First-principles data

## PtSi (platinum silicide) (Pm-3m)
SCAN results
remark: doubtful: it includes the strain energy of another functional's geometry
relative energy vs. the Pnma polymorph: 552.3 meV atom⁻¹